Relaxed structures from a DFT study of interstitial O at the coincidence interface of Al-terminated θ-CuAl2(001) with N-terminated WC-type TaN(0001)

They can include metastable forms and reference structures, such as a clean host or a free molecule. Learned potentials proposed many of the starting structures, and made any amorphous part.

A slab (Al70Cu35N60OTa45), relaxed in r2SCAN with the first 48 atoms held:
211
Lattice="6.0007 6.0007 0 -12.0015 6.0007 0 0 0 35.67" pbc="T T F"
Ta 0.441 1.294 13.439
Ta 2.414 3.296 13.401
Ta -6.003 5.741 13.444
Ta -8.792 6.501 13.379
Ta -3.972 7.672 13.428
Ta -4.737 10.483 13.443
Ta -2.379 2.1 13.466
Ta -5.167 2.895 13.484
Ta -0.363 4.107 13.478
Ta -3.17 4.881 13.535
Ta 4.445 5.267 13.467
Ta 1.62 6.073 13.479
Ta -1.151 6.881 13.515
Ta -6.811 8.509 13.485
Ta -2.006 9.705 13.464
N 0.851 2.896 14.829
N -1.916 3.66 14.823
N -4.884 4.519 14.79
N -7.643 5.353 14.808
N 0.045 5.705 14.819
N -10.351 6.089 14.806
N -2.757 6.54 14.824
N -5.588 7.357 14.766
N 2.057 7.645 14.844
N -8.462 8.091 14.787
N -3.585 9.213 14.848
N -1.157 0.886 14.882
N 2.834 4.846 14.869
N -6.291 10.122 14.871
N -0.752 8.518 15.038
Al -6.489 4.3 15.822
Al -5.239 8.851 15.843
Al -0.708 2.571 15.868
Al 3.184 6.413 15.864
Al -8.789 6.513 15.942
Al -2.411 8.03 15.896
Al -5.866 11.696 15.854
Al 2.431 3.262 15.98
Cu -4.394 6.072 15.993
Al 0.871 7.958 16.275
Cu -2.256 4.601 16.615
Al 0.235 5.35 16.665
Al -6.303 6.619 17.544
Al -4.516 4.263 17.617
Cu -1.063 0.654 17.703
Cu -2.762 2.56 17.84
Cu -3.429 9.233 17.809
Cu -8.434 8.206 17.868
N -1.25 0.968 6.515
N 0.751 2.969 6.51
N -2.046 3.766 6.535
N -4.841 4.563 6.535
N 2.753 4.971 6.513
N -7.643 5.363 6.508
N -0.045 5.766 6.534
N -10.449 6.167 6.498
N -2.842 6.563 6.536
N -5.645 7.365 6.512
N 1.955 7.767 6.533
N -8.447 8.169 6.498
N -0.841 8.562 6.533
N -3.644 9.365 6.512
N -6.45 10.17 6.506
Ta 0.403 1.316 7.564
Ta -2.394 2.115 7.592
Ta -5.192 2.912 7.6
Ta 2.405 3.318 7.561
Ta -0.393 4.114 7.589
Ta -3.191 4.912 7.605
Ta 4.405 5.317 7.573
Ta -5.994 5.714 7.578
Ta 1.607 6.115 7.591
Ta -8.796 6.516 7.553
Ta -1.191 6.912 7.603
Ta -3.994 7.715 7.579
Ta -6.795 8.516 7.566
Ta -1.992 9.714 7.578
Ta -4.796 10.516 7.564
N -1.177 0.894 9.141
N 0.822 2.896 9.135
N 2.827 4.899 9.139
N -7.568 5.285 9.136
N -10.377 6.09 9.124
N -5.57 7.291 9.14
N -8.372 8.095 9.124
N -3.567 9.287 9.14
N -6.373 10.092 9.133
N -1.975 3.694 9.162
N -4.768 4.488 9.163
N 0.027 5.695 9.161
N -2.766 6.486 9.165
N 2.026 7.694 9.161
N -0.768 8.487 9.162
Ta 0.423 1.292 10.541
Ta 2.426 3.295 10.534
Ta -8.775 6.491 10.524
Ta -6.774 8.494 10.546
Ta -4.773 10.489 10.542
Ta -2.374 2.093 10.57
Ta -5.172 2.892 10.581
Ta -0.375 4.094 10.568
Ta -3.172 4.889 10.588
Ta 4.429 5.293 10.554
Ta -5.972 5.692 10.555
Ta 1.628 6.094 10.569
Ta -1.17 6.891 10.585
Ta -3.97 7.686 10.554
Ta -1.968 9.688 10.557
N -1.175 0.89 11.993
N 0.82 2.891 11.978
N -1.981 3.698 12.025
N -4.779 4.498 12.026
N 2.835 4.899 11.992
N -7.58 5.294 11.98
N 0.025 5.701 12.018
N -10.387 6.095 11.968
N -2.764 6.479 12.026
N -5.591 7.309 11.982
N 2.022 7.7 12.018
N -8.379 8.103 11.964
N -0.774 8.499 12.023
N -3.571 9.291 11.986
N -6.373 10.095 11.997
Cu -10.687 7.28 17.712
Cu 2.16 6.391 18.087
Cu -0.372 3.373 18.177
Cu -6.952 3.904 18.195
Cu -3.784 6.673 18.226
Cu -6.072 9.116 18.198
Al -8.823 5.536 18.528
Al 3.87 4.603 18.906
Al -1.665 7.637 19.145
Al -2.315 4.718 19.211
Al -5.518 11.455 19.379
Al 0.296 5.622 19.536
Al 1.749 2.898 19.648
Al -4.351 2.484 19.722
Al -1.504 1.47 19.81
Al -5.573 5.453 19.8
Al -7.336 7.449 19.91
Al -4.376 8.57 19.906
Cu -6.497 3.321 20.596
Cu 2.447 6.267 20.593
Cu -9.586 6.584 20.623
Cu -0.518 3.537 20.656
Cu -3.471 6.386 20.671
Cu -6.482 9.53 20.736
Al -7.612 5.405 21.766
Al 4.492 5.469 21.833
Al 0.421 1.423 21.885
Al -1.479 5.493 21.909
Al 0.417 7.355 21.926
Al -2.53 8.458 21.855
Al -4.458 10.453 21.921
Al -2.639 2.482 21.96
Al -4.474 4.33 21.95
Al 1.484 4.407 22.015
Al -5.64 7.351 22.017
Al -8.611 8.525 22.088
Cu -6.558 3.433 23.016
Cu -0.564 3.438 23.073
Cu -3.531 6.427 23.058
Cu 2.413 6.426 23.112
Cu -9.576 6.435 23.222
Cu -6.518 9.443 23.244
Al -8.58 4.353 24.128
Al -5.739 11.595 24.09
Al -1.668 1.484 24.189
Al -2.638 4.333 24.204
Al 3.432 4.47 24.209
Al -5.603 5.477 24.183
Al -1.529 7.413 24.229
Al -4.495 8.422 24.235
Al -4.582 2.407 24.339
Al 1.506 2.518 24.322
Al 0.392 5.427 24.314
Al -7.512 7.379 24.356
Cu -0.536 3.283 25.519
Cu -6.648 3.398 25.457
Cu -3.463 6.498 25.491
Al -9.776 6.179 25.883
Al -6.464 9.633 25.934
Al 2.548 6.401 26.062
Cu 0.054 7.133 26.162
Al -0.522 0.769 26.434
Cu -2.798 2.751 26.408
Al -3.15 9.072 26.428
Al -4.588 4.511 26.469
Al -1.704 5.216 26.548
Al -7.228 5.446 26.513
Cu -5.501 7.288 26.485
Cu 3.123 4.085 26.609
Cu 0.763 4.903 26.846
Cu -8.041 7.762 26.801
Cu 1.396 2.343 26.87
Al -0.699 8.894 27.923
O -2.495 8.475 28.036
Al -4.705 10.607 28.042
Al -3.189 6.771 28.131
Al -0.599 3.321 28.169
Cu 1.336 7.54 28.294
Al 4.748 4.917 28.431
Al -2.254 1.365 28.647
Al -6.295 8.346 28.621
Al -3.481 3.821 28.748
Al -5.656 5.654 28.771
Al -0.575 6.016 28.849
Al -8.498 6.142 28.81
Al 0.621 1.014 28.922
Al 2.083 5.219 28.911
Al -9.081 8.771 28.918

A slab (Al70Cu35N60OTa45), relaxed in r2SCAN with the first 48 atoms held:
211
Lattice="6.0007 6.0007 0 -12.0015 6.0007 0 0 0 35.67" pbc="T T F"
Ta 0.441 1.294 13.439
Ta 2.414 3.296 13.401
Ta -6.003 5.741 13.444
Ta -8.792 6.501 13.379
Ta -3.972 7.672 13.428
Ta -4.737 10.483 13.443
Ta -2.379 2.1 13.466
Ta -5.167 2.895 13.484
Ta -0.363 4.107 13.478
Ta -3.17 4.881 13.535
Ta 4.445 5.267 13.467
Ta 1.62 6.073 13.479
Ta -1.151 6.881 13.515
Ta -6.811 8.509 13.485
Ta -2.006 9.705 13.464
N 0.851 2.896 14.829
N -1.916 3.66 14.823
N -4.884 4.519 14.79
N -7.643 5.353 14.808
N 0.045 5.705 14.819
N -10.351 6.089 14.806
N -2.757 6.54 14.824
N -5.588 7.357 14.766
N 2.057 7.645 14.844
N -8.462 8.091 14.787
N -3.585 9.213 14.848
N -1.157 0.886 14.882
N 2.834 4.846 14.869
N -6.291 10.122 14.871
N -0.752 8.518 15.038
Al -6.489 4.3 15.822
Al -5.239 8.851 15.843
Al -0.708 2.571 15.868
Al 3.184 6.413 15.864
Al -8.789 6.513 15.942
Al -2.411 8.03 15.896
Al -5.866 11.696 15.854
Al 2.431 3.262 15.98
Cu -4.394 6.072 15.993
Al 0.871 7.958 16.275
Cu -2.256 4.601 16.615
Al 0.235 5.35 16.665
Al -6.303 6.619 17.544
Al -4.516 4.263 17.617
Cu -1.063 0.654 17.703
Cu -2.762 2.56 17.84
Cu -3.429 9.233 17.809
Cu -8.434 8.206 17.868
N -1.25 0.968 6.515
N 0.751 2.969 6.51
N -2.046 3.766 6.535
N -4.841 4.563 6.535
N 2.753 4.971 6.513
N -7.643 5.362 6.508
N -0.045 5.766 6.534
N -10.449 6.167 6.499
N -2.842 6.562 6.536
N -5.645 7.365 6.512
N 1.955 7.767 6.533
N -8.447 8.169 6.498
N -0.841 8.562 6.533
N -3.644 9.365 6.512
N -6.45 10.17 6.506
Ta 0.403 1.316 7.565
Ta -2.394 2.114 7.592
Ta -5.192 2.912 7.6
Ta 2.405 3.317 7.561
Ta -0.393 4.114 7.589
Ta -3.191 4.912 7.605
Ta 4.405 5.317 7.573
Ta -5.994 5.714 7.578
Ta 1.607 6.115 7.591
Ta -8.796 6.516 7.553
Ta -1.191 6.912 7.603
Ta -3.994 7.715 7.578
Ta -6.795 8.516 7.566
Ta -1.993 9.714 7.578
Ta -4.796 10.516 7.564
N -1.177 0.893 9.141
N 0.822 2.896 9.135
N 2.827 4.899 9.139
N -7.568 5.285 9.136
N -10.377 6.09 9.124
N -5.571 7.291 9.14
N -8.372 8.095 9.125
N -3.567 9.287 9.14
N -6.373 10.092 9.134
N -1.975 3.694 9.162
N -4.768 4.488 9.163
N 0.027 5.695 9.161
N -2.766 6.486 9.165
N 2.027 7.694 9.161
N -0.768 8.487 9.162
Ta 0.423 1.292 10.542
Ta 2.426 3.294 10.535
Ta -8.775 6.49 10.525
Ta -6.774 8.494 10.546
Ta -4.773 10.489 10.542
Ta -2.374 2.093 10.571
Ta -5.172 2.892 10.581
Ta -0.375 4.093 10.568
Ta -3.172 4.889 10.588
Ta 4.429 5.293 10.554
Ta -5.972 5.692 10.555
Ta 1.628 6.094 10.569
Ta -1.17 6.891 10.585
Ta -3.97 7.686 10.554
Ta -1.968 9.687 10.557
N -1.175 0.89 11.993
N 0.82 2.891 11.978
N -1.98 3.698 12.025
N -4.779 4.498 12.026
N 2.835 4.899 11.992
N -7.58 5.293 11.98
N 0.025 5.701 12.019
N -10.387 6.095 11.968
N -2.763 6.479 12.026
N -5.59 7.309 11.982
N 2.022 7.699 12.018
N -8.379 8.103 11.964
N -0.774 8.499 12.023
N -3.571 9.29 11.986
N -6.374 10.095 11.997
Cu -10.68 7.283 17.738
Cu 2.164 6.397 18.087
Cu -0.389 3.389 18.158
Cu -6.928 3.857 18.214
Cu -3.804 6.691 18.245
Cu -6.058 9.096 18.195
Al -8.78 5.521 18.514
Al 3.886 4.616 18.898
Al -2.345 4.739 19.219
Al -1.692 7.644 19.203
Al -5.489 11.419 19.318
Al 0.279 5.652 19.519
Al 1.73 2.986 19.602
Al -4.436 2.505 19.697
Al -1.504 1.466 19.809
Al -5.576 5.438 19.807
Al -7.301 7.45 19.902
Al -4.361 8.605 19.933
Cu -9.595 6.639 20.533
Cu -0.548 3.568 20.614
Cu 2.414 6.328 20.606
Cu -6.546 3.353 20.673
Cu -3.504 6.404 20.714
Cu -6.493 9.557 20.714
Al 0.412 1.463 21.845
Al -7.618 5.447 21.798
Al 4.477 5.499 21.833
Al -2.685 2.537 21.903
Al -1.511 5.526 21.898
Al -2.563 8.49 21.94
Al -4.48 10.475 21.925
Al -4.522 4.376 22.017
Al 1.455 4.438 21.988
Al -5.646 7.379 22.038
Al 0.384 7.392 21.967
Al -8.623 8.565 22.02
Cu -0.578 3.485 23.016
Cu -6.592 3.471 23.114
Cu 2.391 6.441 23.128
Cu -9.595 6.48 23.103
Cu -3.55 6.471 23.118
Cu -6.537 9.479 23.235
Al -1.602 1.523 24.043
Al 3.366 4.369 24.141
Al -5.713 11.631 24.113
Al -2.641 4.383 24.181
Al -8.6 4.496 24.192
Al -4.503 8.537 24.235
Al 1.446 2.447 24.322
Al -4.618 2.48 24.313
Al -5.609 5.496 24.309
Al 0.283 5.51 24.253
Al -7.596 7.398 24.299
Al -1.587 7.489 24.375
Cu -0.556 3.448 25.478
Cu -6.661 3.443 25.618
Cu -3.597 6.568 25.568
Al 2.543 6.346 25.756
Al -6.582 9.795 26.029
Cu -2.777 2.691 26.158
Al -10.057 5.989 26.223
Cu -5.806 7.395 26.207
Al -0.726 0.915 26.384
Al -3.179 9.263 26.464
Cu 2.932 4.14 26.594
Al -7.37 5.51 26.612
Al -4.655 4.506 26.726
Al -1.963 5.181 26.675
Cu -8.283 7.807 26.696
Cu 1.253 2.38 26.83
Cu 0.526 5.258 26.797
Cu 0.938 7.855 26.779
Cu -1.519 7.577 27.06
Al -0.798 3.231 28.077
Al -3.859 7.093 28.064
Al -4.838 10.274 28.327
Al 4.456 5.304 28.441
Al -3.194 1.98 28.54
Al -6.518 8.214 28.544
Al 0.645 0.917 28.76
Al -8.675 6.178 28.843
Al 0.09 8.907 28.794
Al 2.825 2.826 28.852
Al 1.708 5.146 28.924
Al -0.805 6.104 28.944
Al -5.937 5.544 29.059
Al -3.189 4.585 29.162
O 3.073 6.315 29.188

A slab (Al70Cu35N60OTa45), relaxed in r2SCAN with the first 48 atoms held:
211
Lattice="6.0007 6.0007 0 -12.0015 6.0007 0 0 0 35.67" pbc="T T F"
Ta 0.441 1.294 13.439
Ta 2.414 3.296 13.401
Ta -6.003 5.741 13.444
Ta -8.792 6.501 13.379
Ta -3.972 7.672 13.428
Ta -4.737 10.483 13.443
Ta -2.379 2.1 13.466
Ta -5.167 2.895 13.484
Ta -0.363 4.107 13.478
Ta -3.17 4.881 13.535
Ta 4.445 5.267 13.467
Ta 1.62 6.073 13.479
Ta -1.151 6.881 13.515
Ta -6.811 8.509 13.485
Ta -2.006 9.705 13.464
N 0.851 2.896 14.829
N -1.916 3.66 14.823
N -4.884 4.519 14.79
N -7.643 5.353 14.808
N 0.045 5.705 14.819
N -10.351 6.089 14.806
N -2.757 6.54 14.824
N -5.588 7.357 14.766
N 2.057 7.645 14.844
N -8.462 8.091 14.787
N -3.585 9.213 14.848
N -1.157 0.886 14.882
N 2.834 4.846 14.869
N -6.291 10.122 14.871
N -0.752 8.518 15.038
Al -6.489 4.3 15.822
Al -5.239 8.851 15.843
Al -0.708 2.571 15.868
Al 3.184 6.413 15.864
Al -8.789 6.513 15.942
Al -2.411 8.03 15.896
Al -5.866 11.696 15.854
Al 2.431 3.262 15.98
Cu -4.394 6.072 15.993
Al 0.871 7.958 16.275
Cu -2.256 4.601 16.615
Al 0.235 5.35 16.665
Al -6.303 6.619 17.544
Al -4.516 4.263 17.617
Cu -1.063 0.654 17.703
Cu -2.762 2.56 17.84
Cu -3.429 9.233 17.809
Cu -8.434 8.206 17.868
O -8.803 6.525 3.732
Ta -8.805 6.525 5.461
N -7.593 5.311 6.413
N -10.5 6.148 6.372
N -8.427 8.219 6.372
N 0.782 2.938 6.527
N -5.681 7.367 6.502
N -3.646 9.4 6.502
N -1.203 0.969 6.572
N -2.043 3.757 6.561
N -4.861 4.617 6.578
N 2.753 4.924 6.571
N -0.036 5.763 6.56
N -2.869 6.589 6.555
N 1.946 7.775 6.578
N -0.895 8.581 6.576
N -6.371 10.091 6.578
Ta -4.044 7.764 7.502
Ta 0.453 1.271 7.598
Ta -2.39 2.097 7.62
Ta -5.207 2.927 7.62
Ta 2.449 3.267 7.595
Ta -0.377 4.098 7.588
Ta -3.189 4.91 7.626
Ta 4.413 5.309 7.627
Ta -6.073 5.721 7.597
Ta 1.624 6.111 7.618
Ta -1.189 6.909 7.623
Ta -6.911 8.504 7.578
Ta -2 9.791 7.598
Ta -4.782 10.632 7.576
N 0.816 2.903 9.131
N -5.579 7.291 9.117
N -3.567 9.296 9.117
N -1.195 0.898 9.168
N -1.974 3.691 9.169
N -4.75 4.472 9.18
N 2.822 4.917 9.166
N -7.501 5.218 9.17
N 0.031 5.694 9.168
N -10.48 6.094 9.156
N -2.749 6.47 9.171
N 2.032 7.689 9.182
N -8.375 8.2 9.156
N -0.751 8.469 9.178
N -6.397 10.117 9.159
Ta -8.778 6.494 10.416
Ta 2.426 3.301 10.545
Ta -3.969 7.685 10.54
Ta -6.781 8.503 10.547
Ta -4.782 10.497 10.541
Ta 0.417 1.292 10.553
Ta -2.374 2.094 10.585
Ta -5.166 2.886 10.595
Ta -0.376 4.095 10.575
Ta -3.168 4.888 10.597
Ta 4.423 5.299 10.581
Ta -5.965 5.685 10.557
Ta 1.627 6.095 10.584
Ta -1.168 6.887 10.593
Ta -1.96 9.681 10.56
N -1.177 0.895 12.007
N 0.817 2.895 11.989
N -1.98 3.701 12.032
N -4.777 4.498 12.033
N 2.831 4.901 12.005
N -7.582 5.295 11.968
N 0.022 5.7 12.025
N -10.379 6.097 11.954
N -2.766 6.482 12.026
N -5.586 7.309 11.981
N 2.022 7.699 12.028
N -8.382 8.095 11.95
N -0.773 8.498 12.031
N -3.572 9.287 11.985
N -6.374 10.096 12.004
Cu -10.682 7.285 17.733
Cu 2.152 6.402 18.083
Cu -0.392 3.393 18.164
Cu -6.928 3.858 18.214
Cu -3.8 6.686 18.246
Cu -6.063 9.1 18.194
Al -8.782 5.523 18.517
Al 3.877 4.617 18.899
Al -2.349 4.732 19.225
Al -1.695 7.65 19.212
Al -5.494 11.425 19.322
Al 0.278 5.654 19.524
Al 1.729 2.975 19.604
Al -4.436 2.519 19.696
Al -1.492 1.475 19.81
Al -5.578 5.44 19.807
Al -7.307 7.453 19.906
Al -4.369 8.605 19.93
Cu -9.594 6.635 20.546
Cu -0.544 3.573 20.626
Cu 2.418 6.342 20.595
Cu -6.545 3.357 20.675
Cu -3.502 6.407 20.708
Cu -6.495 9.558 20.719
Al -7.62 5.445 21.802
Al 4.483 5.509 21.822
Al 0.418 1.462 21.861
Al -2.678 2.544 21.907
Al -1.505 5.53 21.904
Al -2.57 8.501 21.926
Al -4.483 10.483 21.93
Al -4.526 4.373 22.01
Al 1.464 4.444 21.975
Al -5.653 7.378 22.038
Al 0.39 7.4 21.956
Al -8.623 8.567 22.026
Cu -0.573 3.48 23.029
Cu -6.591 3.471 23.117
Cu -9.59 6.483 23.12
Cu -3.556 6.467 23.103
Cu 2.392 6.462 23.117
Cu -6.541 9.482 23.238
Al -1.61 1.52 24.064
Al 3.377 4.424 24.122
Al -5.712 11.633 24.134
Al -2.645 4.375 24.177
Al -8.618 4.478 24.194
Al 0.319 5.482 24.227
Al -4.519 8.509 24.246
Al -4.622 2.462 24.335
Al 1.475 2.474 24.33
Al -5.607 5.497 24.3
Al -7.592 7.401 24.325
Al -1.58 7.459 24.287
Cu -0.541 3.421 25.508
Cu -3.576 6.533 25.547
Cu -6.651 3.408 25.588
Al 2.522 6.364 25.825
Al -6.581 9.746 25.985
Cu -2.827 2.714 26.159
Al -10.069 5.923 26.238
Cu -5.775 7.372 26.269
Al -0.768 0.962 26.424
Cu 2.846 4.089 26.499
Al -3.169 9.19 26.484
Al -7.38 5.504 26.577
Al -4.677 4.492 26.736
Al -2.026 5.044 26.719
Cu 0.416 5.385 26.716
Cu -8.279 7.782 26.744
Cu 1.277 2.262 26.823
Cu -1.478 7.405 26.868
Cu 0.98 7.894 27.044
Al -3.723 6.955 28.061
Al -0.507 3.375 28.17
Al -0.769 9.309 28.241
Al 4.544 5.074 28.306
Al -4.783 10.23 28.372
Al -2.703 1.713 28.509
Al -6.546 8.229 28.592
Al 1.842 5.466 28.713
Al 0.569 0.875 28.801
Al 2.718 2.918 28.838
Al -0.846 6.098 28.93
Al -8.683 6.201 28.869
Al -5.852 5.639 29.051
Al -3.156 4.355 29.153
